Calculated properties

Calculations on Ge2HoRu4V (#141) (spin-paired calculation) with GGA-PBE yield a G of 84 GPa and an elastic modulus (E) of 221 GPa. With GGA-PBE, we obtain for B3Be5Si (#44) a G of 163 GPa and an elastic modulus (E) of 363 GPa.